First-principles data

Formula & Space group & Functional & Bulk over shear modulus & Longitudinal sound speed [km/s] & Transverse sound speed [km/s] & Mean sound speed [km/s] & Debye temperature [K] & Minimum lattice thermal conductivity [W/(m K)] \\
\hline
Zn2MnWO6 & R3 & r2SCAN+U & 2.39 & 5.70 & 2.95 & 3.31 & 441 & 1.3 \\